Calculated properties

LuScAsTe in R3m by DFT (r2SCAN) -> formation energy -1.5 eV/atom
CaCoH6K in F-43m by DFT (r2SCAN) -> theoretical band gap 2.4 eV
ordered Rb0.5K0.5ZnF3 in Fm-3m by PET-MAD-S 1.6 (machine-learned potential) -> bulk modulus 83 GPa
Bi2CdSe2Te2 in C2, constrained to the CdIn2Te2Se2 lattice by DFT (r2SCAN) (remark: without LO-TO splitting) -> highest zone-center phonon frequency 169 cm-1